Simulation summary

- a-SiO2 with an OH site density of 4.1 sites/nm², reaction O-H* + MoO2Cl2 → O-MoO2Cl* + HCl at a full inhibitor layer of pivalic acid (bound by tBuCOOH + OH* → C5H9O2* + H2O; 2.8 per nm²), slab cell with a surface area of 1.45 nm²: r2SCAN+rVV10 (remark: one patch of a glass that a learned potential made; the slab has a lower form) reacting H-Cl distance at the transition state 1.46 Å, reacting Mo-O distance at the transition state 2.06 Å, reacting O-H distance at the transition state 1.33 Å, reacting Mo-Cl distance at the transition state 2.74 Å
- NiSi (Pnma), interstitial Si: GGA-PBEsol (remark: the same calculation in r2SCAN missed its lab check on diffusion in compounds; its lowest form is Si on Ni's site plus Ni interstitial) migration barrier (along a) 1.66 eV, activation energy of diffusion, formation plus migration (along a, stoichiometric crystal at 300 °C) 4.54 eV, migration barrier counted from the lowest metastable state on its path (along a) 0.92 eV, migration barrier (along b) 1.12 eV, activation energy of diffusion, formation plus migration (along b, stoichiometric crystal at 300 °C) 4.00 eV, migration barrier counted from the lowest metastable state on its path (along b) 0.38 eV
- LaNi2Sn2 (P4/nmm, #129), crystal structure from r2SCAN: r2SCAN + spin-orbit coupling product ρλ of resistivity and mean free path (constant mean free path, along a) 11.7 ×10⁻¹⁶ Ω m², product ρλ of resistivity and mean free path (constant mean free path, along c) 18.3 ×10⁻¹⁶ Ω m², product ρλ of resistivity and mean free path (constant mean free path, from the conductivity's mean over directions) 13.3 ×10⁻¹⁶ Ω m²
- intermediate in the aqueous cleavage of the Si-N bond of Si(OH)3-NH2 (a cluster model of silicon nitride) by HF2⁻, 3 further explicit waters, etchant at 1 mol/L, associative path; at this point: adduct: B3LYP-D4/C-PCM Si-N distance (bond to the leaving group) 1.962 Å, Si-F distance (new bond) 1.711 Å, angle between the new bond and the bond to the leaving group 176 degrees
- the gas-phase dissociative electron attachment e⁻ + Ru(CO)(PH3) → Ru(CO)⁻ + PH3: ωB97M-V//ωB97X-D3(BJ) (remark: not checked against measurements; unsure, as CCSD(T) disagrees; a ground state's spin is unsure) thermochemical threshold energy at 0 K 0.31 eV
- gas-phase dissociation InMe2(NH3) → InMe2 + NH3: PBE0-D3(BJ)//ωB97X-D3(BJ) (remark: not checked against measurements) bond dissociation energy at 0 K 0.49 eV
- single Cr atom on freestanding pristine monolayer 1H-MoTe2: HSE06+rVV10 on r2SCAN+rVV10 geometries (remark: not checked against measurements; the top is a crossing of two electronic states; a trap on the path costs more to leave; assumes that the spin changes freely) barrier to pass through the sheet from where it lands 1.40 eV
- Y,Nb-codoped polar orthorhombic ZrO2 (Pca2₁) with 6.25% Y and 6.25% Nb on the cation sites, (001) film biaxially strained by -2%, one Zr28Y2Nb2O64 SQS, P reversal in 32 f.u., lowest path found, path unconstrained: r2SCAN+rVV10 volume per cation site (at the transition state) 33.18 Å³, computed band gap (at the transition state) 3.61 eV
- [Hf(C3H2O4)(H2O)6]²⁺(aq), square antiprismatic, singlet, ligand bound by 2 carboxyl O; ligand, in any protonation state: malonate: ωB97M-V/SMD//B3LYP-D4 with no outer waters lowest Wiberg bond order from Hf to the ligand's carboxyl O 0.60, highest Wiberg bond order from Hf to the ligand's carboxyl O 0.62, lowest Wiberg bond order from Hf to water 0.34, highest Wiberg bond order from Hf to water 0.41
- freestanding (100)-oriented film of rocksalt MgO (Fm-3m, 4 cation layers thick), clean slab: r2SCAN+rVV10 (remark: not checked against measurements) mean cation Bader charge in cation layer 1 (counted from the surface, mean of both faces) 1.68 e, mean cation Bader charge in cation layer 2 (counted from the surface, mean of both faces) 1.67 e
- second transition state in the aqueous cleavage of the Si-O bond of Si(OH)3-OGa(OH)2(H2O) (a cluster model of a silicate of Ga) by HF, 3 further explicit waters, etchant at 1 mol/L, associative path; at this point: 2 H transfers: ωB97M-V/SMD//B3LYP-D4 Si-O Wiberg bond order (bond to the leaving group) 0.56, intrinsic atomic orbital charge on the central Si 1.91 e, intrinsic atomic orbital charge on the leaving O -0.99 e
- (Y, W) co-doped monoclinic Hf0.5Zr0.5O2 (P21/c) with 12.5% Y and 6.25% W on the cation sites, stress-free, Hf13Zr13Y4W2O64 SQS supercell, one configuration: HSE (remark: not checked against measurements) mean optical permittivity 4.41